DFT results

## Sc3ZrO (space group Pm-3m)
DFT-PBEsol results
Poisson's ratio (Hill average): 0.310
longitudinal speed of sound in a polycrystal: 5.814 km/s
transverse speed of sound in a polycrystal: 3.050 km/s
elastic Debye temperature: 388.8 K

## Nb3Mo5 (space group Im-3m)
DFT-r2SCAN results
Poisson's ratio (Hill average): 0.329
longitudinal speed of sound in a polycrystal: 6.136 km/s
transverse speed of sound in a polycrystal: 3.100 km/s
elastic Debye temperature: 407.1 K